Crystal  Symmetry  Method  Shear modulus μ [GPa]  Young's modulus E [GPa]
monoclinic Zr8C3N2  C2/m  r²SCAN  97  243
monoclinic V3CaO8  P21/m  r2SCAN+U  46  110
trigonal Bi2AuNi  P-3m1  LDA  30  83
tetragonal CuZr4Ge  P4/mcc  r²SCAN  29  80